Simulation summary

| crystal | space group | functional | remark | formation enthalpy [eV/atom] |
|---|---|---|---|---|
| SnNbHf | No. 139 | BEEF-vdW | doubtful: it includes the strain energy of another functional's geometry | -0.24 |